[DFT-r2SCAN] rutile-type CaCl2 (110) surface: E_vac − E_VBM = 7.8 eV